DFT results

Crystal, Symmetry, Case, Theory, Remark, Result
NbC, #187, -, BEEF-vdW, -, density of states within about 0.4 eV of the Fermi level 0.768 states/eV per atom
Al2IrRu3Ti2, #123, "V_Ti^{0}, 32-atom host supercell, chemical potentials taken from the elemental phases", MS1, doubtful: it includes the strain energy of another functional's geometry, formation energy 5.62 eV